1. monoclinic HfO2 in P21/c, vacancy of O next to a vacancy of O: HSE06 E_bind (energy cost of separating the pair) for (V_O–V_O)⁻² formed from V_O⁻¹ + V_O⁻¹ 0.50 eV, E_bind (energy cost of separating the pair) for (V_O–V_O)⁻³ formed from V_O⁻² + V_O⁻¹ 0.53 eV
2. diamond cubic Si, F_i-Sn_Si associate: r²SCAN E_bind (energy cost of separating the pair) for (Sn_Si–F_i)⁺¹ formed from Sn_Si⁰ + F_i⁺¹ -0.11 eV, E_bind (energy cost of separating the pair) for (Sn_Si–F_i)⁻¹ formed from Sn_Si⁰ + F_i⁻¹ 0.09 eV
3. α-Al2O3 in R-3c, Cl_O-Cl_O associate: PBE0 (remark: the host may rearrange around Cl_O(-1)) E_bind (energy cost of separating the pair) for (Cl_O–Cl_O)⁰ formed from Cl_O⁻¹ + Cl_O⁺¹ 1.53 eV
4. baddeleyite (ZrO2), Ta_Zr-Ca_Zr associate: HSE06 E_bind (energy cost of separating the pair) for (Ca_Zr–Ta_Zr)⁻¹ formed from Ca_Zr⁻² + Ta_Zr⁺¹ 0.51 eV, E_bind (energy cost of separating the pair) for (Ca_Zr–Ta_Zr)⁻² formed from Ca_Zr⁻² + Ta_Zr⁰ 0.13 eV
5. β-Ga2O3 in C2/m, C on O's site next to Mg on Ga's site: r²SCAN E_bind (energy cost of separating the pair) for (C_O–Mg_Ga)⁺² formed from C_O⁺³ + Mg_Ga⁻¹ 1.12 eV, E_bind (energy cost of separating the pair) for (C_O–Mg_Ga)⁰ formed from C_O⁺¹ + Mg_Ga⁻¹ 0.37 eV, E_bind (energy cost of separating the pair) for (C_O–Mg_Ga)⁻¹ formed from C_O⁰ + Mg_Ga⁻¹ -1.02 eV, E_bind (energy cost of separating the pair) for (C_O–Mg_Ga)⁻² formed from C_O⁻¹ + Mg_Ga⁻¹ -1.23 eV
6. w-AlN, V_Al-Ca_Al associate: HSE06 (remark: the host may rearrange around Ca_Al–v_Al(0); Ca_Al–v_Al can rearrange into a lower defect; v_Al can rearrange into a lower defect) E_bind (energy cost of separating the pair) for neutral defects 1.47 eV
7. alpha-quartz SiO2 in P3221, Ga on Si's site next to interstitial Na: r²SCAN (remark: the host may rearrange around Ga_Si–Na_i(-2); Ga_Si–Na_i(-2) may not be converged; some electrons of Ga_Si–Na_i(-2) may be the host's own; the host may rearrange around Na_i(-1)) E_bind (energy cost of separating the pair) for (Ga_Si–Na_i)⁻² formed from Ga_Si⁻¹ + Na_i⁻¹ 0.52 eV
8. hafnium zirconium oxide HfZrO4 in Pc, V_O-La_Zr associate, modeled as an ordered alloy: HSE06 E_bind (energy cost of separating the pair) for (La_Zr–V_O)⁺² formed from La_Zr⁰ + V_O⁺² 0.89 eV, E_bind (energy cost of separating the pair) for (La_Zr–V_O)⁺¹ formed from La_Zr⁻¹ + V_O⁺² 1.19 eV, E_bind (energy cost of separating the pair) for (La_Zr–V_O)⁰ formed from La_Zr⁻¹ + V_O⁺¹ 1.00 eV, E_bind (energy cost of separating the pair) for (La_Zr–V_O)⁻¹ formed from La_Zr⁻¹ + V_O⁰ 0.30 eV, E_bind (energy cost of separating the pair) for (La_Zr–V_O)⁻³ formed from La_Zr⁻¹ + V_O⁻² 0.27 eV